Formula & System & Functional & Remark & Result \\
\hline
a Si dangling bond (backed by three O) near the interface of SiO2 on Si(110) & 4.3 Å into the amorphous SiO2 from interface 2, total charge 0, reaction: Si-H + HCl → Si-Cl + H2 & HSE06 + transition-state theory with a kT/h prefactor & one path at one site in one model; the reactants have a lower arrangement; not checked against measurements & log10 of the zero-point-corrected forward rate per second (at 125 °C) 0.7; log10 of the zero-point-corrected forward rate per second (at 400 °C) 5.9 \\
an O vacancy near the interface of amorphous Al2O3 on β-Ga2O3(-201) & 1.0 Å into the amorphous Al2O3 from interface 2, total charge 0, reaction: the O vacancy + H2 → 2 H on its cations & HISS + transition-state theory with a kT/h prefactor & one path at one site in one model; not checked against measurements & log10 of the zero-point-corrected forward rate per second (at 125 °C) -1.1; log10 of the zero-point-corrected forward rate per second (at 400 °C) 4.9; log10 of the zero-point-corrected reverse rate per second (at 125 °C) -26.8; log10 of the zero-point-corrected reverse rate per second (at 400 °C) -10.4 \\